Calculated properties

Within PET-OMat-S (machine-learned potential), Lu2S2Te (space group P-3m1) is found to have a Voigt–Reuss–Hill shear modulus of 21.89 GPa, a Young's modulus (Voigt–Reuss–Hill average) of 59.19 GPa, an elastic tensor component C11 of 93.22 GPa, an elastic tensor component C12 of 58.70 GPa, an elastic tensor component C13 of 51.91 GPa and an elastic tensor component C33 of 89.52 GPa.

KGaGeSeS3 (space group P1) was studied in PET-OMAD-S+D3(BJ) (machine-learned potential), where its Voigt–Reuss–Hill shear modulus equals 11.39 GPa, its Young's modulus (Voigt–Reuss–Hill average) equals 29.56 GPa, its maximum phonon frequency at Γ (simulation cell) equals 389.8 cm-1, its formation energy referenced to the I-4 phases of KGaGeS4 and KGaGeSe4 equals 2.511 meV per atom, its ν (Hill average) equals 0.298 and its vL (polycrystal) equals 3.391 km/s.

Within MACE-MPA-0 (machine-learned potential), Rh4Fe (space group I4/m) (remark: not the ground state) is found to have a Voigt–Reuss–Hill shear modulus of 130.2 GPa, a Young's modulus (Voigt–Reuss–Hill average) of 332.6 GPa, an elastic tensor component C11 of 393.0 GPa, an elastic tensor component C12 of 155.9 GPa, an elastic tensor component C13 of 193.2 GPa and an elastic tensor component C33 of 365.6 GPa.

Cu5Al (space group F-43m) was studied in MACE-MPA-0 (machine-learned potential), where its Voigt–Reuss–Hill shear modulus equals 41.07 GPa, its Young's modulus (Voigt–Reuss–Hill average) equals 110.1 GPa, its elastic tensor component C11 equals 159.0 GPa, its elastic tensor component C12 equals 92.90 GPa, its elastic tensor component C44 equals 47.48 GPa and its ν (Hill average) equals 0.340.

Y2SbAs (space group P4/mmm) was studied in GGA-PBEsol, where its Voigt–Reuss–Hill shear modulus equals 45.51 GPa, its Young's modulus (Voigt–Reuss–Hill average) equals 113.0 GPa, its maximum phonon frequency at Γ (simulation cell) equals 207.6 cm-1, its formation energy referenced to the Fm-3m phases of YSb and YAs equals 55.61 meV per atom, its ν (Hill average) equals 0.242 and its vL (polycrystal) equals 4.750 km/s.

GaB2P2Sb (space group P3m1) was studied in GGA-PBEsol, where its Voigt–Reuss–Hill shear modulus equals 79.18 GPa, its Young's modulus (Voigt–Reuss–Hill average) equals 191.0 GPa, its elastic tensor component C11 equals 213.0 GPa, its elastic tensor component C12 equals 55.21 GPa, its elastic tensor component C13 equals 44.48 GPa and its elastic tensor component C33 equals 261.9 GPa.

SnGeSiO6 (space group P312) was studied in rigid-ion Morse (force field), where its Voigt–Reuss–Hill shear modulus equals 135.2 GPa, its Young's modulus (Voigt–Reuss–Hill average) equals 342.9 GPa, its elastic tensor component C11 equals 461.3 GPa, its elastic tensor component C12 equals 183.7 GPa, its elastic tensor component C13 equals 141.6 GPa and its elastic tensor component C33 equals 377.0 GPa.

In3GaAs2Sb2 (space group Cm) was studied in GGA-PBEsol, where its Voigt–Reuss–Hill shear modulus equals 25.08 GPa, its Young's modulus (Voigt–Reuss–Hill average) equals 64.58 GPa, its ν (Hill average) equals 0.287, its Vickers hardness (empirical model) equals 3.787 GPa, its vL (polycrystal) equals 3.867 km/s and its polycrystalline transverse sound velocity equals 2.112 km/s.